Simulation summary

Crystal, Space group, System, Theory, Remark, Result
gaseous Ru(PMe3)⁺, -, "quartet, cation of: (trimethylphosphine)ruthenium", ωB97X-D3(BJ), -, charge on the Ru atom from Hirshfeld population analysis (HPA) 0.53 e; Hirshfeld charge on the trimethylphosphine ligand 0.47 e; spin population (Hirshfeld) of the ruthenium atom 2.92; PMe3 Hirshfeld spin population 0.08
the gas-phase dissociative ionization e⁻ + SnH2Br2 → SnH2Br + Br⁺ + 2 e⁻, -, -, r2SCAN-D4//ωB97X-D3(BJ), not checked against measurements, thermodynamic energy threshold E_thr at 0 K 15.10 eV
non-crystalline HfO2 with 6.7 surface OH groups per square nanometer, -, "reaction [C4H10O3Si]H* + HfCp(NMe2)3 → [C4H10O3Si]Hf(C5H5)(NMe2)2* + HNMe2 (HfCp(NMe2)3 = (cyclopentadienyl)tris(dimethylamido)hafnium) at a full inhibitor layer of butyltrihydroxysilane (bound by Si(nBu)(OH)3 + OH* → SiC4H11O3* + H2O; 4.2 per nm²), less one molecule per cell,, 1.19 nm² supercell, gas pressure 10 Pa", transition-state theory on r2SCAN+rVV10, not checked against measurements; an unconfirmed saddle; one patch of a glass that a learned potential made; the reference layer relaxed to a lower form; the separated products may be too high; with estimated vibrations, "common logarithm of the net per-site reaction rate in s⁻¹ at 150 °C, competition from other reactions ignored 3.8; common logarithm of the net per-site reaction rate in s⁻¹ at 250 °C, competition from other reactions ignored 2.4; common logarithm of the net per-site reaction rate in s⁻¹ at 350 °C, competition from other reactions ignored 1.4"
β-Si3N4, -, "N_i defect, charge state 0, total spin 1/2, point group approx. Cs", r2SCAN on HSE06 geometries, -, integrated spin density summed over all N sites 0.95 electrons; integrated spin density summed over all Si sites 0.05 electrons
the reaction Al(CH3CH(CH2)CH3)I2* → AlI2* + CH3CH(CH2)CH3* on Al/Sc-terminated Al3Sc(111), -, -, rev-vdW-DF2, -, "Al-C bond length in the transition state (breaking bond) 2.80 Å; imaginary frequency of the transition state (magnitude, rigid slab) 119 1/cm; transition-state net Bader charge of the adsorbate -1.27 e; zero-point energy correction to the forward activation energy -0.03 eV"
gaseous TaF3⁺, -, "doublet, cation of: tantalum trifluoride", ωB97X-D3(BJ), -, zero-point energy 0.170 eV
Co(CH2CHCH2)(CO)* dissociation into Co(CO)* and CH2CHCH2* on Co(0001), -, -, harmonic transition-state theory on rev-vdW-DF2, this method missed its lab check on barriers; DFT didn't follow the whole path, "200 °C forward rate constant, log10(k/s⁻¹) 7.2; 300 °C forward rate constant, log10(k/s⁻¹) 8.1; 400 °C forward rate constant, log10(k/s⁻¹) 8.8; log10 kb (s⁻¹ per site, unit coverages) at 300 °C 8.4"
interstitial Sb in organosilicate glass (SiCOH) with a CH3/Si ratio of 2/3, -, "cell average, taking the minimum-energy configuration from each cell", DD-PBE0 on r2SCAN geometries, not checked against measurements; the glass is a bond-switching model, E(1+/2+) - E_VBM 2.59 eV; E(0/1+) - E_VBM 4.86 eV; E(1−/0) - E_VBM 7.20 eV
tetragonal SrTiO3, I4/mcm, "vacancy of O next to a vacancy of Ti, charge -1, spin 1/2, on the O site with 4 Sr and 2 Ti at a mean 2.49 Å, about C1 symmetry, nucleus: O with 2 Ti at 1.89 to 2.05 Å and 2 Sr at 2.73 Å, 5.04 Å from the atom with the most spin", r2SCAN on HSE06 geometries, this charge is never the stable one; some of the distortion may be the host's own, ¹⁷O nuclear quadrupole coupling e²Qq/h -0.95 MHz; ∫(ρ↑ − ρ↓) dV over the atom's Voronoi cell 0.026 electrons
the gas-phase reaction Ge(SMe)4 → Ge(SMe)3 + SMe, -, -, a collision-limit estimate on ωB97M-V//PBE0-D3(BJ), not checked against measurements, log10 of an upper bound on the high-pressure rate constant in s⁻¹ at 200 °C -13.2; log10 of an upper bound on the high-pressure rate constant in s⁻¹ at 300 °C -7.4; log10 of an upper bound on the high-pressure rate constant in s⁻¹ at 400 °C -3.4
InGaZnO4, "P2/m, No. 10", "Mg_Zn–Zn_Ga, Ga and Zn ordered in rows, charge 0, spin 1/2, about C1 symmetry, nucleus: In with 6 O at 2.16 to 2.21 Å, 4.61 Å from the atom with the most spin", DD-PBE0 on HSE06 geometries, -, e²Qq/h of ¹¹⁵In 144 MHz; ∫(ρ↑ − ρ↓) dV over the atom's Voronoi cell 0.000 electrons
bare Cu(111) surface, -, "hexafluoroacetylacetone (enol) adsorbed, 0.88 nm² supercell, gas pressure 10 Pa", transition-state theory on rev-vdW-DF2//r2SCAN+rVV10, this method missed its lab check on desorption, "log10(equilibrium coverage) of the molecularly adsorbed species at 250 °C, as a fraction of sites and with reactions neglected -13.3"
Si, -, "Au_Si–N_Si, charge +1, spin 1/2, about C1 symmetry, nucleus: Au with 3 Si at 2.42 to 2.44 Å, part of the defect, 2.42 Å from the atom with the most spin", PBEsol on HSE06 geometries, -, ∫(ρ↑ − ρ↓) dV over the atom's Voronoi cell 0.149 electrons
ordered Hf0.5Zr0.5O2, "P2_1, No. 4", "Na_Hf defect, atomically ordered alloy", r²SCAN, this charge state isn't settled, dNN(Na–O) at q = +2 2.15 Å; sodium displacement from the lattice site in the +2 charge state 0.33 Å; dNN(Na–O) at q = 0 2.09 Å; sodium displacement from the lattice site in the 0 charge state 0.27 Å
"ZrO2 in the tetragonal P42/nmc structure with Mg replacing 3.12% of the cations, charge-balanced by vacancies on 1.56% of the O sites", -, "on a (111) polar-phase template at -2% epitaxial strain, in its own energetically favored orientation, one Zr31MgO63 quasirandom configuration", r2SCAN+rVV10, not checked against measurements, shortest edge length of the pseudo-cubic unit cell 5.067 Å; intermediate-length cell edge in the pseudocubic setting 5.068 Å; largest of the three pseudocubic cell lengths 5.190 Å
zinc-blende Si0.5Ge0.5, -, "P_i defect, alloy with ordered site occupancies, in the most stable geometry found along its diffusion pathway", HSE, a rival form or path lies close; not checked against measurements, "lowest principal value of the elastic dipole tensor for q = +1, EF = E_VBM (positive = expansive) 6.5 eV; intermediate principal component of the defect elastic dipole in charge state +1, Fermi energy at the valence-band maximum, positive for a defect that expands the host 10.0 eV; P_max(q = +1, EF = E_VBM), largest eigenvalue of the elastic dipole tensor (positive = expansion) 18.9 eV"